First-principles data

an α-In2Se3-type monolayer of In2Se3, at +1% biaxial strain, uniform polarization reversal at fixed lattice, at the transition state by r2SCAN+rVV10 (remark: not checked against measurements) => minimum In–Se distance for 4-fold coordinated In 2.55 angstrom, longest In–Se bond distance at the 4-coordinate In site 2.67 angstrom, minimum In–Se distance for 6-fold coordinated In 2.64 angstrom, longest In–Se bond distance at the 6-coordinate In site 3.21 angstrom